Simulation summary

| Crystal | Space group | System | Method | Remark | Result |
|---|---|---|---|---|---|
| Al3Sc (scandium trialuminide) | Pm-3m | (100) facet, L12 structure, 16.3 Å slab, relaxed in the 1×1 cell, cut between atomic planes 2.04 Å apart, with Al and Sc outermost on one side and Al on the other, on the side cut with Al outermost, for the Al atom 2.04 Å below the outermost atom | r²SCAN | - | atomic displacement along the outward surface normal from the bulk-truncated position 0.06 Å; in-plane displacement from the bulk position 0.00 Å; Bader effective charge Q -0.41 e; closest Al–Al separation 2.887 Å |
| gas-phase reaction Zr(iPr)4 → Zr(iPr)3 + iPr | - | - | a collision-limit estimate on ωB97M(2)//PBE0-D3(BJ) | not checked against measurements | upper-limit estimate of log10(k∞ / s⁻¹) at T = 200 °C -10.8; upper-limit estimate of log10(k∞ / s⁻¹) at T = 300 °C -5.5; upper-limit estimate of log10(k∞ / s⁻¹) at T = 400 °C -1.8 |
| a-Al2O3 (7.2 OH/nm²) bearing O-MoOCl3* from O-H* + MoOCl4 → O-MoOCl3* + HCl | - | reaction MoOCl3* + H2 → MoHCl3(OH)*, surface cell area 1.11 nm² | ωB97M-V//r2SCAN+rVV10 | not checked against measurements; one patch of a glass that a learned potential made; the slab has a lower form | activation barrier from the adsorbed state 2.13 eV; apparent activation energy relative to the separated reactants 1.98 eV; ΔE, separated reactants → adsorbed products, annealed surface 0.30 eV |
| aqueous-phase reaction between H2O2 and Si(OH)(PH2)(SiH3)2 forming H2O and Si(OH)(PH2)(SiH3)(OSiH3) | - | undissociated solutes at 1 mol L⁻¹ in pure water, no explicit solvent molecules | DLPNO-CCSD(T)/CBS//B3LYP-D4 plus ωB97M-V/SMD solvation | checked against only a few measurements | G(products) − G(reactants) at 25 °C -534.0 kJ/mol |
| gaseous Cu(CO)2⁻ | - | triplet, anion of: dicarbonylcopper | ωB97X-D3(BJ) | - | distance between the central Cu atom and a coordinating C atom 1.798 Å; carbon–copper–carbon angle 180 deg |
| electron-induced heterolytic cleavage CoCl2(C2H4) → CoCl(C2H4)⁺ + Cl⁻ in the gas phase | - | - | ωB97M-V//ωB97X-D3(BJ) | not checked against measurements | thermochemical onset at 0 K 7.64 eV |
| W(100) without adsorbates | - | one impact of a neutral 15 eV He atom, 0° off-normal, 0 K slab, initial line of flight 0.81 Å from W in the top layer and 1.67 Å from W at z = 1.5 Å, depth z positive into the slab from the outermost host atom | r2SCAN molecular dynamics | one trajectory, not a mean | ΔPE at 0.5 fs 0.02 eV; ΔPE at 2.9 fs 0.08 eV; ΔPE at 5.3 fs 0.23 eV; ΔPE at 7.8 fs 1.15 eV; ΔPE at 10.6 fs 8.79 eV; ΔPE at 11.1 fs 9.34 eV |
| breaking of the Si-Ge bond in a cluster model of SiGe, SiHF2-GeH3, on reaction with F⁻ in the aqueous phase | - | 3 additional explicit water molecules, 1 M etchant, associative mechanism | LC-ωPBE-D3(BJ)/SMD//B3LYP-D4 | this method missed its lab check; in ωB97M-V/SMD it lies below a neighboring minimum, so is no barrier from that side | Gibbs energy of the Si–O bond-forming transition state (TS2) at 25 °C measured from the reactants at infinite separation 29.8 kJ/mol; fourth transition-state free energy with respect to infinitely separated reactants (2 hydrogen transfers, 25 °C) 28.1 kJ/mol |
| GaN(0001), with three Cl for every four top Ga atoms | - | etch step *GaCl + *N + HF(g) + HF(g) → *GaCl-F + *N-H + HF(g) (HF splitting its H-F bond over GaCl and N, with a second HF as the proton's relay), one N at the site coordinated before the step to Ga at 1.93, 1.94, 1.95 and 1.98 Å, 1.05 nm² simulation cell | ωB97M-V//r2SCAN+rVV10 | not checked against measurements; other bonds change too; the polar slab has an unscreened field; the product isn't quite the equation's | reaction energy ΔE = E(separated products) − E(separated reactants) 0.70 eV; energy of the adsorbed products relative to the separated reactants, before desorption 0.64 eV |
| gas-phase reaction V(CF3)4 → V(CF3)3 + CF3 | - | - | a collision-limit estimate on PBE0-D3(BJ) | not checked against measurements; the functionals disagree widely; a species has a lower, rearranged form | upper-limit estimate of log10(k∞ / s⁻¹) at T = 200 °C 1.1; upper-limit estimate of log10(k∞ / s⁻¹) at T = 300 °C 4.5; upper-limit estimate of log10(k∞ / s⁻¹) at T = 400 °C 6.9 |
| amorphous SiO2 with 4.1 OH per nm² | - | reaction O-H* + Ru(tmm)(CO)3 → O-Ru(CO)3(tmm·H)* (Ru(tmm)(CO)3 = tricarbonyl(trimethylenemethane)ruthenium) at a full inhibitor layer of methanesulfonic acid (bound by MeSO3H + OH* → CH3SO3* + H2O; 3.4 per nm²), less one molecule per cell,, 1.45 nm² cell, gas at 10 Pa | transition-state theory on optB88-vdW//r2SCAN+rVV10 | not checked against measurements; from a constrained structure, not a true saddle; one patch of a glass that a learned potential made; the slab has a lower form; with estimated vibrations | Arrhenius activation energy of the reaction from the adsorbed state at 250 °C 1.31 eV; log10 of the rate constant from the adsorbed state in s⁻¹ at 250 °C -0.7; lg(k_rev/s⁻¹), T = 250 °C 7.1; log10(forward TOF / s⁻¹) at 250 °C, without the back reaction -5.0 |
| Al(Me-amd)I2/CoAl(110) (Al/Co termination) | - | Me-amd: N,N'-dimethylacetamidinate | detailed balance with unit sticking on rev-vdW-DF2 | this method missed its lab check on binding energies; an adsorbate has partly split | desorption rate constant at 200 °C, log10(k/s⁻¹) -18.2; desorption rate constant at 300 °C, log10(k/s⁻¹) -11.9; desorption rate constant at 400 °C, log10(k/s⁻¹) -7.4 |
| W-site Y in amorphous W2N | - | site-averaged | RPBE on r2SCAN geometries | not checked against measurements; a learned potential made the glass; some hops differ from the host atom's; sites were chosen for an easy hop of the host's atom | binding energy to a neighboring W vacancy (positive = attractive) 1.27 eV |
| diffusion of the Al interstitial or interstitialcy along the Σ5 (310)[001] symmetric tilt grain boundary in diamond-cubic Si | - | charge state +1 | r²SCAN | not checked against measurements; no finite-size charge correction; not relaxed in its magnetic state | activation energy for migration along [1-30] 0.81 eV; migration barrier along the easiest direction, referenced to bulk -0.71 eV |
| O vacancy with 2 of its neighboring O swapped for 2 N, near the a-SiO2/a-InGaZnO4 interface | - | 0.8 Å from interface 1 on the amorphous InGaZnO4 side | HSE | one site in one model | spin-only total magnetic moment of the supercell, charge state +1 1 μB; largest atomic Hirshfeld spin population, on N, charge state +1 0.60 μB |
| the gas-phase dissociative electron attachment e⁻ + MnO(OH) → Mn(OH)⁻ + O | - | - | PBE0-D3(BJ)//ωB97X-D3(BJ) | not checked against measurements | thermochemical onset at 0 K 3.26 eV |
| amorphous 4:1:1 indium-gallium-zinc oxide | - | O atom (bonded to 2 In and 1 Ga; 2.71 Å from the defect) at an O vacancy holding one H (charge +1; as H on metal; the missing O was bonded to 2 In, 1 Ga and 1 Zn; nearest metals Ga at 2.0 Å, Zn at 2.2 Å, In at 2.4 Å, In at 2.6 Å and In at 2.8 Å) | HSE06 on r2SCAN geometries | such values missed their lab check; a learned potential made the glass | ¹⁷O quadrupolar coupling constant C_Q 5.26 MHz |
| MoOCl4 + HOSiH2OSiH2OH → MoO(OSiH2OSiH2OH)Cl3 + HCl transition state (gas phase) | - | singlet path; second reactant: a molecular model of a pair of neighbouring silanols; surface modeled: silica | ωB97X-D3(BJ) | - | r_Mo–Cl (breaking bond) 2.79 Å; MBO(Mo–Cl) for the breaking bond 0.48; r_H–O (breaking bond) 1.24 Å; MBO(H–O) for the breaking bond 0.36; forming Mo–O bond length 2.01 Å; MBO of the forming Mo–O bond 0.62 |
| gas-phase ion-pair formation e⁻ + Co(EtCp)H → CoH⁺ + EtCp⁻ + e⁻ | - | - | PBE0-D3(BJ)//ωB97X-D3(BJ) | not checked against measurements | thermochemical onset at 0 K 9.53 eV |
| the reaction CH3C(O)CHC(CH2)O* + O* → CH2C(O)CHC(CH2)O* + OH* on Rh(211) | - | - | rev-vdW-DF2 | not checked against measurements | ΔE of reaction with adsorbates at infinite separation -0.35 eV |
| the reaction C2H2* → 2 CH* on Ir(111) precovered with 3.9 C per nm² | - | 1.03 nm² cell | harmonic transition-state theory on rev-vdW-DF2 | this method missed its lab check on clean surfaces' barriers; the search may have missed a lower arrangement of the layer; the barrier may be far too high, as the top wasn't joined to the reactant; any barrier to entering the layer is left out; no saddle, as the path falls straight to the products | log10 of the unblocked reaction probability per gas-surface encounter at 300 °C (no blocking by the layer) 0.0 |
| dissociative ionization of gas-phase SbO2Br by electron impact to give SbO2⁺ + Br + 2e⁻ | - | - | r2SCAN-D4//ωB97X-D3(BJ) | not checked against measurements; a ground state's spin is unsure | thermochemical onset at 0 K 12.13 eV |
| clean Si(001) 2×1 | - | reaction As (second layer) + Si (top layer) → As (top layer) + Si (second layer) (direct exchange between the top two layers; the two bonded atoms swap places directly, with no adatom or vacancy to help), 2.36 nm² supercell | transition-state theory on r2SCAN+rVV10 | not checked against measurements; a bare dimer is flat rather than buckled in some state | log10(k/s⁻¹) at 400 °C 5.3; log10(k/s⁻¹) at 600 °C 7.1; log10(k/s⁻¹) at 800 °C 8.3; log10(k/s⁻¹) at 1000 °C 9.1 |
| third transition state in the aqueous cleavage of the Si-O bond of SiF3-OB(OH)2 (a cluster model of borosilicate glass) by H3PO4 | - | 3 further explicit waters, etchant at 1 mol/L, associative path; at this point: H transfer | ωB97M-V/SMD//B3LYP-D4 | - | Si(central)–O(leaving) Wiberg index 0.44; IAO-derived charge of the silicon center 1.97 e; intrinsic atomic orbital (IAO) charge of the departing oxygen -0.76 e |
| CH2CH* + O* → C2H2* + OH* on Mo(111) | - | - | r2SCAN+rVV10//rev-vdW-DF2 | the same calculation in rev-vdW-DF2 missed its lab check | ΔE‡ from the separately adsorbed reactants 1.10 eV |
| one N atom replacing one O atom in amorphous In-Ga-Zn oxide (In:Ga:Zn atomic ratio 1:4:1) | - | O site, originally CN = 3 with r(O–Ga) = 1.88, 1.89, 2.00 Å | r²SCAN | a learned potential made the glass; not checked against measurements, and a related check on crystals missed; a single hole may be bound too weakly; one site in one model; may include the glass's own relaxation; includes a lasting rearrangement of the glass | E_CBM - E(+1/0) 1.30 eV; E(+1/0) - E_VBM 0.59 eV |
| freestanding (001)-oriented nonpolar Pbcn HfO2 thin film with a thickness of 6 cation layers | - | top and bottom surfaces each with 2 H2O added per 28 Å², Miller indices of the 4.9 × 5.7 × 5.2 Å cell | PBEsol on r2SCAN+rVV10 geometries | not checked against measurements | E − E_ref (ref.: bulk monoclinic P21/c with isolated H2O at 0 K) 40.6 meV per cation; bulk energy of the parent phase with respect to monoclinic P21/c bulk 133.1 meV per cation |
| Ga2S3 monolayer (α-In2Se3 prototype) | - | with -4% biaxial strain applied, after relaxing an initially polar structure, 4-fold metal sites below 6-fold metal sites | r2SCAN+rVV10 | not checked against measurements | shortest Ga–S bond length for 4-coordinate Ga 2.18 Å; longest Ga-S distance for 4-coordinate Ga 2.28 Å; shortest Ga–S bond length for 6-coordinate Ga 2.32 Å; longest Ga-S distance for 6-coordinate Ga 2.53 Å |
| deprotonation of [Si(C2HO4)(OH)3(H2O)] in water to give [Si(C2O4)(OH)3]⁻, H2O and H⁺ | - | ligand, in any protonation state: oxalate | r2SCAN-D4/SMD//B3LYP-D4 with no outer waters and a literature proton hydration energy | the same calculation in ωB97M-V/SMD missed its lab check; the method's mean absolute error on like measurements is 4.0 log units | ionisation constant pKa at 25 °C -5.8 |
| RuAl(110) (clean surface) | - | reacted InMe3 (split into CH3In (on Al and Ru) and 2 × CH3 (on Al and Ru)), surface coverage 1.00 nm⁻² | r2SCAN on r2SCAN+rVV10 geometries | other products may be lower | work function of the adsorbate-covered surface 3.98 eV |
| amorphous-state AlF3 | - | reaction Al* + 3 F* + PMe3(g) → Al vacancy + AlF3(PMe3)(g) at a top Al atom (originally bonded to 5 F), 1.39 nm² supercell | HSE06-D3(BJ)//r2SCAN+rVV10 | not checked against measurements; one site of one small amorphous model | overall energy of reaction per atom etched 2.26 eV |
| amorphous InGaZnO4 | - | O atom (bonded to 2 Ga and 1 Zn; to 1 In, 1 Ga and 1 Zn without the defect; 2.76 Å from the defect) at interstitial H (charge -1; as a hydroxyl; nearest metals Zn at 2.3 Å, Ga at 2.3 Å, In at 2.6 Å, Ga at 2.7 Å and Ga at 3.2 Å) | r²SCAN | not checked against measurements; a learned potential made the glass; it may ionize in a larger cell; metals trap two of the electrons, and in HSE06 such forms are almost never as stable as charge +1; includes a lasting rearrangement of the glass; without the cell's charged background, about 0.2 eV higher per unit of positive charge; with the core hole its sign may differ | O 1s binding energy shift in the initial-state approximation, relative to the O mean in the pristine film 0.18 eV; initial-state ΔBE(O 1s) vs. the same atom without the defect 0.30 eV |